Simulation summary

1. PbMg₂CdZn₂Se₆ [#8]: WC E_form -0.75 eV atom⁻¹
2. Ti₂AlN MAX phase, +2% uniaxial strain along [1-100]: DFT-PBEsol (remark: without LO-TO splitting) highest phonon wavenumber at q = 0 (without LO–TO splitting) 618 cm^-1